Computed values

(Y, H)-codoped Pbcn HfO2 with 3.12% of the cations replaced by Y and 1.56% of the anions by H, stress-free, Hf31YO63H SQS supercell, one configuration
functional: r2SCAN+rVV10
mean Bader charge of Y: 2.24 e
mean Bader charge of Hf: 2.74 e
mean Bader charge of O: -1.37 e
mean Bader charge of H: -0.67 e